Simulation summary

| Formula | Case | Method | Remark | Result |
|---|---|---|---|---|
| the gas-phase dissociation ZnH(OiPr) → ZnH + OiPr | - | CCSD(T)//ωB97X-D3(BJ) | not checked against measurements | energy required to break the bond at T = 0 K 4.06 eV |
| an adatom of Au on free-standing monolayer 1T-ZrS2 | - | rev-vdW-DF2 | depends on the cell's size; not checked against measurements | binding energy of the free neutral atom to the sheet (positive if bound) 1.62 eV |
| atomic O adsorbed on Al-terminated RuAl(100) precovered with 14.0 O per nm² | 1.07 nm² cell | rev-vdW-DF2 | this method missed its lab check on clean surfaces; the surface itself rearranges; the layer rearranges into a lower form than its reference; may include a further rebuilding of the surface | reaction energy of formation from gaseous H$_2$O and gaseous H$_2$ -1.58 eV; ΔΔE_ads vs. clean surface (positive = weaker binding) -0.48 eV |
| pristine NiAl(110) | reaction RuCp2 → C10H9Ru* + H* (by C-H scission; RuCp2 = bis(cyclopentadienyl)ruthenium), 10 Pa gas pressure, 0.92 nm² cell | transition-state theory on rev-vdW-DF2//r2SCAN+rVV10 | this method missed its lab check on sticking probabilities | Arrhenius activation energy of the reaction from the adsorbed state at 250 °C 0.74 eV; log10 of the rate constant from the adsorbed state in s⁻¹ at 250 °C 5.5; lg(k$_{rev}$/s⁻¹), T = 250 °C 6.7; decadic logarithm of the reaction probability per incident molecule at 250 °C -5.9 |